Calculated properties

Formula  System  Theory  Result
product complex of the gas-phase protolysis Mo(CH2CHCH2)Cp(CO)2 + CH3CH(CH3)OH → Mo(CH3CH(CH3)O)Cp(CO)2 + CH3CHCH2  S = 0  ωB97X-D3(BJ)  length of the Mo–C bond that is cleaved in the reaction 2.31 Å; Mayer bond order of the Mo–C bond broken in the reaction 1.33; length of the H–O bond that is cleaved in the reaction 3.39 Å; Mayer bond order of the H–O bond broken in the reaction 0.00; Mo–O distance (bond formed in the reaction) 2.03 Å; Mayer bond order of the Mo–O bond formed in the reaction 0.74
gas-phase ligand exchange between MoBr4 and Al(CH3)3 to form Mo(CH3)Br3 and Al(CH3)2Br  -  ωB97X-D3(BJ)  r(Mo–C) for the bond formed in the first product 2.05 Å; Mayer bond order of the new Mo-C bond in the first product 1.16; q_Mo (Hirshfeld, product 1) 0.54 e; Al–Br internuclear separation for the new bond in the second-listed product 2.27 Å; Mayer bond order of the new Al-Br bond in the second product 1.12; Hirshfeld charge on Al in the second product 0.55 e
transition state of the gas-phase ligand exchange MoCp(CO)2(NO) + Al(CH3)3 → Mo(CH3)(CO)2(NO) + Al(CH3)2Cp  singlet-state reaction  ωB97X-V  breaking Mo–C bond length 2.44 Å; MBO(Mo–C) for the breaking bond 0.43; breaking Al–C bond length 2.48 Å; MBO(Al–C) for the breaking bond 0.31; r_Mo–C (forming bond) 2.30 Å; MBO(Mo···C) for the bond being formed 0.78
the gas-phase reaction MoH2Cp2 + C6H5OH → MoH2(OC6H5)Cp + CpH  second reactant: a molecular model of a phenolic hydroxyl; surface modeled: an oxidised carbon mask, or a resist  ωB97X-D3(BJ)  length of the reacting Mo–C bond in the first reactant 2.22 Å; Mayer bond order of the reacting Mo-C bond in the first reactant 2.41; Hirshfeld stockholder charge of the first reactant's molybdenum atom 0.35 e; second reactant's reacting H–O bond length 0.96 Å; MBO of the reacting H–O bond in reactant 2 0.96
ligand-transfer intermediate in the gas-phase reaction Mo(CH2CHCH2)4 + BH3 → MoH(CH2CHCH2)3 + BH2CH2CHCH2  on the singlet surface, new bonds made with the old ones still present  ωB97X-D3(BJ)  length of the Mo–C bond that is cleaved in the reaction 2.60 Å; Mayer bond order of the Mo–C bond broken in the reaction 0.73; length of the B–H bond that is cleaved in the reaction 1.30 Å; Mayer bond order of the B–H bond broken in the reaction 0.50; Mo–H distance (bond formed in the reaction) 1.79 Å; Mayer bond order of the Mo–H bond formed in the reaction 0.42
the transition state of the gas-phase protolysis MoH2(EtCp)2 + HI → MoH2(EtCp)I + EtCpH  singlet path; EtCpH: 1-ethylcyclopentadiene  ωB97X-D3(BJ)  breaking Mo–C bond length 2.15 Å; MBO(Mo–C) for the breaking bond 1.98; breaking H–I bond length 1.65 Å; MBO(H–I) for the breaking bond 0.81; r_Mo–I (forming bond) 2.74 Å; MBO(Mo···I) for the bond being formed 0.60